DFT results

CoCr₂Sc in R3m was studied in DFT-r2SCAN, where its density equals 5.96 g/cm3, its decomposition energy ΔEd (compound minus competing phases) equals 104 meV/atom, its E_coh per atom equals 3.98 eV atom⁻¹ and its density of states at the Fermi level equals 0.30 per eV per atom.

Sc₂Se₅Sn in C2/m was studied in r2SCAN+rVV10, where its density equals 4.93 g/cm3, its decomposition energy ΔEd (compound minus competing phases) equals 58 meV/atom and its E_coh per atom equals 4.52 eV atom⁻¹.

SiV in P2₁/m was studied in DFT-r2SCAN, where its density equals 4.88 g/cm3, its E_coh per atom equals 4.93 eV atom⁻¹ and its density of states at the Fermi level equals 0.531 per eV per atom.

Within DFT-r2SCAN, AlCa₂O₆Os in P2₁/c is found to have a density of 6.05 g/cm3, a decomposition energy ΔEd (compound minus competing phases) of -19 meV/atom and an E_coh per atom of 5.92 eV atom⁻¹.

Within r2SCAN+rVV10, CuSbTe2 in R-3m is found to have a density of 7.27 g/cm3, a decomposition energy ΔEd (compound minus competing phases) of 92 meV/atom, an E_coh per atom of 3.00 eV atom⁻¹ and a density of states at the Fermi level of 0.33 per eV per atom.

TcZr in Pm3̄m was studied in DFT-r2SCAN, where its density equals 8.92 g/cm3, its decomposition energy ΔEd (compound minus competing phases) equals -46 meV/atom, its E_coh per atom equals 6.37 eV atom⁻¹ and its density of states at the Fermi level equals 0.90 per eV per atom.

Zn2Ti2O5 in Cm was studied in r2SCAN+U, where its density equals 4.69 g/cm3, its decomposition energy ΔEd (compound minus competing phases) equals 59 meV/atom and its density of states at the Fermi level equals 0.04 per eV per atom.

Within DFT-r2SCAN, Cs₄InNaSn₃ in Cc is found to have a density of 4.04 g/cm3, a decomposition energy ΔEd (compound minus competing phases) of -14 meV/atom and an E_coh per atom of 2.12 eV atom⁻¹.

S₁₄Se₂W₃ in P1 was studied in r2SCAN+D4, where its density equals 4.35 g/cm3 and its decomposition energy ΔEd (compound minus competing phases) equals 62 meV/atom.

Within r2SCAN+rVV10, CrCuMgTe₃ in C2/m is found to have a density of 5.96 g/cm3, a decomposition energy ΔEd (compound minus competing phases) of 103 meV/atom and an E_coh per atom of 3.34 eV atom⁻¹.

O₇SSrTa in P1̄ was studied in DFT-r2SCAN, where its density equals 5.23 g/cm3, its decomposition energy ΔEd (compound minus competing phases) equals 57 meV/atom and its E_coh per atom equals 5.74 eV atom⁻¹.

Within r2SCAN+U+rVV10, O₇V₂W in P6₃/mmc is found to have a density of 5.68 g/cm3, a decomposition energy ΔEd (compound minus competing phases) of 206 meV/atom and a density of states at the Fermi level of 0.20 per eV per atom. When O7V2W (monoclinic, C2) is measured, the density is 5.41 g/cm³ (directly measured, not X-ray).

Within r2SCAN+rVV10, O₂RbSc in R3̄m is found to have a density of 4.66 g/cm3 and an E_coh per atom of 5.69 eV atom⁻¹.

Within r2SCAN+rVV10, PdSb₃V₃ in P2₁ is found to have a density of 7.70 g/cm3, a decomposition energy ΔEd (compound minus competing phases) of 58 meV/atom, an E_coh per atom of 4.22 eV atom⁻¹ and a density of states at the Fermi level of 0.37 per eV per atom.

Cr₂Se₅Si in P2₁/m was studied in r2SCAN+rVV10, where its density equals 4.88 g/cm3 and its E_coh per atom equals 3.92 eV atom⁻¹.

Mn₂Ti in P6₃/mmc was studied in DFT-r2SCAN, where its density equals 6.16 g/cm3, its decomposition energy ΔEd (compound minus competing phases) equals -46 meV/atom, its E_coh per atom equals 3.85 eV atom⁻¹ and its density of states at the Fermi level equals 0.56 per eV per atom.

Rh₂S₅Zr in P3 was studied in r2SCAN+rVV10, where its density equals 5.09 g/cm3, its decomposition energy ΔEd (compound minus competing phases) equals 70 meV/atom and its E_coh per atom equals 5.13 eV atom⁻¹.

AlGaO₅Pt in P1̄ was studied in DFT-r2SCAN, where its density equals 7.97 g/cm3, its decomposition energy ΔEd (compound minus competing phases) equals 23 meV/atom and its E_coh per atom equals 5.19 eV atom⁻¹.

BiO₆PtTi in P2₁/c was studied in r2SCAN+rVV10, where its density equals 8.56 g/cm3, its decomposition energy ΔEd (compound minus competing phases) equals 88 meV/atom, its E_coh per atom equals 5.12 eV atom⁻¹ and its density of states at the Fermi level equals 0.37 per eV per atom.

Within DFT-r2SCAN, Cs₂H₆Si in Fm3̄m is found to have a density of 3.22 g/cm3, a decomposition energy ΔEd (compound minus competing phases) of -111 meV/atom and an E_coh per atom of 2.51 eV atom⁻¹.

Within DFT-r2SCAN, Hf2C in R-3m is found to have a density of 12.50 g/cm3, an E_coh per atom of 7.52 eV atom⁻¹ and a density of states at the Fermi level of 0.651 per eV per atom.

Ga₂NbO₅ in Pna2₁ was studied in DFT-r2SCAN, where its density equals 5.50 g/cm3, its decomposition energy ΔEd (compound minus competing phases) equals 26 meV/atom and its E_coh per atom equals 5.63 eV atom⁻¹.

Within DFT-r2SCAN, CaMnN₃Ti in C2/m is found to have a density of 4.44 g/cm3, a decomposition energy ΔEd (compound minus competing phases) of 4 meV/atom and an E_coh per atom of 5.35 eV atom⁻¹.

Fe2SBr2 in Cm was studied in r2SCAN+rVV10, where its density equals 4.88 g/cm3 and its E_coh per atom equals 3.80 eV atom⁻¹.